## Mg3Ni6Si2 (Im-3m, no. 229)
DFT-r2SCAN results
field gradient Vzz (Mg): 1.29 ×10²¹ V/m²
field gradient's asymmetry (Mg): 0.00
quadrupole coupling size (Mg): 6.19 MHz
highest NQR line (Mg): 1.86 MHz
field gradient Vzz (Ni): -3.41 ×10²¹ V/m²
field gradient's asymmetry (Ni): 0.22

## FrRbTiSe3 (C2/m)
r²SCAN+rVV10 results
field gradient Vzz (Ti): 4.63 ×10²¹ V/m²
field gradient's asymmetry (Ti): 0.27
quadrupole coupling size (Ti): 27.7 MHz
highest NQR line (Ti): 5.89 MHz

## ScZr2P2 (P4/mbm, no. 127)
DFT-r2SCAN results
field gradient Vzz (Sc): -3.43 ×10²¹ V/m²
field gradient's asymmetry (Sc): 0.00
quadrupole coupling size (Sc): 18.2 MHz
highest NQR line (Sc): 3.91 MHz
field gradient Vzz (Zr): -5.71 ×10²¹ V/m²
field gradient's asymmetry (Zr): 0.02

## Sr2Sn3Ge (Imm2, no. 44)
DFT-r2SCAN results
field gradient Vzz (Sr): 2.51 ×10²¹ V/m²
field gradient's asymmetry (Sr): 0.98
quadrupole coupling size (Sr): 18.5 MHz
highest NQR line (Sr): 2.83 MHz
field gradient Vzz (Ge): 7.74 ×10²¹ V/m²
field gradient's asymmetry (Ge): 0.37

## Ti6CTe (R-3m, no. 166)
DFT-r2SCAN results
field gradient Vzz (Te): 7.79 ×10²¹ V/m²
field gradient's asymmetry (Te): 0.00

## SmNi2Ge2 (I4/mmm)
DFT-r2SCAN results
field gradient Vzz (Ni): 0.55 ×10²¹ V/m²
field gradient's asymmetry (Ni): 0.00
quadrupole coupling size (Ni): 2.14 MHz
highest NQR line (Ni): 1.07 MHz
field gradient Vzz (Ge): 8.52 ×10²¹ V/m²
field gradient's asymmetry (Ge): 0.00

## LiTl2V3F12 (R-3m, no. 166)
r²SCAN+U results
field gradient Vzz (V): 6.71 ×10²¹ V/m²
field gradient's asymmetry (V): 0.95
quadrupole coupling size (V): 8.44 MHz
highest NQR line (V): 1.64 MHz

## C12H9Cl4NO (P-1, no. 2)
r²SCAN+rVV10 results
field gradient Vzz (O): 14.8 ×10²¹ V/m²
field gradient's asymmetry (O): 0.53
quadrupole coupling size (O): 9.17 MHz
highest NQR line (O): 2.62 MHz
field gradient Vzz (N): -7.32 ×10²¹ V/m²
field gradient's asymmetry (N): 0.35

## Hf3VS8 (C2/m, no. 12)
r²SCAN+rVV10 results
field gradient Vzz (V): 1.66 ×10²¹ V/m²
field gradient's asymmetry (V): 0.23
quadrupole coupling size (V): 2.08 MHz
highest NQR line (V): 0.444 MHz

## Li2MgPt2O6 (C2/m, no. 12)
DFT-r2SCAN results
field gradient Vzz (Li): 0.114 ×10²¹ V/m²
field gradient's asymmetry (Li): 0.61
quadrupole coupling size (Li): 0.110 MHz
highest NQR line (Li): 0.059 MHz
field gradient Vzz (Mg): -1.74 ×10²¹ V/m²
field gradient's asymmetry (Mg): 0.67

## Ba2PrInSe5 (Cmc2_1, no. 36)
r²SCAN+rVV10 results
field gradient Vzz (In): 9.42 ×10²¹ V/m²
field gradient's asymmetry (In): 0.86
quadrupole coupling size (In): 176 MHz
highest NQR line (In): 27.5 MHz

## PdAg3Au2 (P6/mmm, no. 191)
DFT-r2SCAN results
field gradient Vzz (Ag): 3.68 ×10²¹ V/m²
field gradient's asymmetry (Ag): 0.98